DFT results

We ran r²SCAN on Ti2SiO6 (P42/mnm) and found that its density is 4.27 g/cc and its cohesion energy is 6.58 eV atom⁻¹. When NiRh3AlSi3 (R3) is calculated with r²SCAN, the density is 7.82 g/cc, the decomposition energy (negative if stable) is 17 meV per atom, the cohesion energy is 5.64 eV atom⁻¹ and the DOS at EF is 0.09 per eV per atom. When Li2CaSn (Fm-3m) is calculated with r²SCAN, the heat of formation is -0.6 eV atom⁻¹. We ran r²SCAN on CoCrMoO6 (P-421m) and found that its calculated Eg^dir is 0.28 eV. When Ca2Co4GaP3 (P4mm) is calculated with r²SCAN, the bulk modulus K is 100 GPa. We ran r²SCAN on CrNiGe (Pnma) and found that its bulk modulus K is 133 GPa. When ZnBe2N2 (P42/nmc) is calculated with HSE, the calculated bandgap is 4.2 eV. When Na2ZnSiSe4 (I-4) is calculated with HSE, the calculated Eg^dir is 3.26 eV. When CaTa2S4 (Pnnm) is calculated with r²SCAN, the volume is 20 Å³ per atom. When CrWO4 (Immm) is calculated with r²SCAN, the largest atomic magnetic moment is 2.35 μ_B, the magnetisation μ0M is 0.00 T and the E(lowest non-FM order) − E(FM) is -41 meV per magnetic atom. When Rb2Be2O3 (Cmce) is calculated with r2SCAN+rVV10, the heat of formation is -2.3 eV atom⁻¹. We ran r2SCAN+rVV10 on Rb2HgNiCl6 (R-3m) and found that its largest atomic magnetic moment is 1.61 μ_B, its magnetisation μ0M is 0.00 T and its E(lowest non-FM order) − E(FM) is -17 meV per magnetic atom. When CrFeP4 (P2/m) is calculated with r²SCAN, the density is 4.68 g/cc, the decomposition energy (negative if stable) is 65 meV per atom and the cohesion energy is 4.00 eV atom⁻¹. When Lu2SnS4 (Fd-3m) is calculated with r²SCAN, the density is 5.40 g/cc, the decomposition energy (negative if stable) is 76 meV per atom and the cohesion energy is 5.12 eV atom⁻¹. When FeCl2 (C2/m) (bands: r2scan) is calculated with r²SCAN, the W (frontier d-orbital bandwidth) is 2.68 eV, the largest transfer integral within the frontier d-band manifold is 0.172 eV and the energy spread of the frontier d-orbital levels is 1.99 eV. When BaAl2Si2 (I4/mmm) is calculated with GGA-PBE, the total magnetic moment per atom is 0.0 μ_B/atom.